Calculated properties

r2SCAN gives monoclinic Mg₃Be₃Zn₂S₈ (C2/m) a m_h* (harmonic average over directions) of 0.734 m_0.
revPBE+D3(BJ) predicts that InB3N3As (Pmm2) (remark: doubtful) has a m_h* (harmonic average over directions) of 0.573 m_0.
PBE gives cubic Cs₃Sb a m_h* (harmonic average over directions) of 0.691 m_0.
PBE gives monoclinic ScCu₂InO₄ (P2/m) (-0.5% equibiaxial strain in (001)) (remark: doubtful) a m_h* (harmonic average over directions) of 3.633 m_0.
GLLB-SC gives trigonal W₃MoS₄Se₄ (P3m1) (-1% equibiaxial strain in (0001)) a m_h* (harmonic average over directions) of 0.834 m_0.
PBEsol gives monoclinic ordered Mg₀.₂Zn₀.₈O (C2/m) (-0.5% equibiaxial strain in (001)) (remark: doubtful) a m_h* (harmonic average over directions) of 0.872 m_0.
PBE predicts that trigonal ordered MoS₀.₂₅Se₁.₇₅ (P3m1) (+1% equibiaxial strain in (0001)) has a m_h* (harmonic average over directions) of 0.975 m_0.
PBE predicts that monoclinic ordered Sn₀.₂₅Si₀.₇₅O₂ (P2/m) has a m_h* (harmonic average over directions) of 1.384 m_0.
PBEsol predicts that trigonal Al₆PAs₅ (P3m1) has a m_h* (harmonic average over directions) of 0.259 m_0, a modulus of rigidity (Hill average) of 40.51 GPa, a VRH Young's modulus of 102.9 GPa, an elastic constant C11 of 136.6 GPa and an elastic constant C12 of 47.99 GPa.
rev-vdW-DF2 gives monoclinic ordered MoSe₁.₂₅S₀.₇₅ (Cm) (+0.5% uniaxial deformation along [010]) a m_h* (harmonic average over directions) of 0.907 m_0, a strain energy of 0.233 meV atom⁻¹ and a σ_uniaxial (tensile > 0) of 0.862 GPa.
SCAN gives tetragonal PtZnO₂ (P4/nmm) (-0.75% equibiaxial strain in (001)) a m_h* (harmonic average over directions) of 1.461 m_0.
PBEsol predicts that Sr3ZrSn2O9 (Cmmm) (+1% biaxial strain in the (010) plane) (remark: doubtful) has a m_h* (harmonic average over directions) of 1.127 m_0.
PBE predicts that Ag2LiCl2Br (P3m1) (+1.5% biaxial strain in the (0001) plane) (remark: doubtful) has a m_h* (harmonic average over directions) of 0.899 m_0.
GLLB-SC gives monoclinic Sc₃YB₂N₆ (Cm) (-3% equibiaxial strain in (100)) (remark: doubtful) a m_h* (harmonic average over directions) of 1.778 m_0.
rev-vdW-DF2 predicts that trigonal Y₂Ge₂O₅ (P3̄m1) has a m_h* (harmonic average over directions) of 1.614 m_0.
LDA predicts that monoclinic CSi₃O₈ (C2/m) has a m_h* (harmonic average over directions) of 1.484 m_0.
LDA gives HfCl4 (P2/c) (+1% uniaxial strain along [001], other dimensions held) (remark: doubtful: the differences between the cells may be largely numerical noise or rounding) a m_h* (harmonic average over directions) of 1.624 m_0.
r2SCAN gives orthorhombic Pd₃Nb₂Se₈ (Pbam) (+2% equibiaxial strain in (001)) a m_h* (harmonic average over directions) of 0.798 m_0, a strain energy of 2.091 meV atom⁻¹ and an average in-plane normal stress (+ tensile, − compressive) of 0.811 GPa.
mBJ gives orthorhombic TaSbO₅ (Cmmm) a m_h* (harmonic average over directions) of 2.801 m_0.
r2SCAN predicts that tetragonal Zn₂MgWO₆ (I4/m) (remark: doubtful) has a m_h* (harmonic average over directions) of 5.577 m_0.
r2SCAN gives LiCdPO4 (I-4) a m_h* (harmonic average over directions) of 3.921 m_0.
PBEsol predicts that ScIn3O6 (R3) (-0.8% biaxial strain in the (0001) plane) (remark: doubtful) has a m_h* (harmonic average over directions) of 2.034 m_0.
r2SCAN predicts that monoclinic Ta₂O₅ (Cm) ([010], [001] shear strain component = +3%) (remark: doubtful) has a m_h* (harmonic average over directions) of 2.282 m_0.
PBE predicts that hexagonal InAlO₃ (P6₃/mmc) (-1% equibiaxial strain in (101̄0)) (remark: doubtful) has a m_h* (harmonic average over directions) of 1.474 m_0.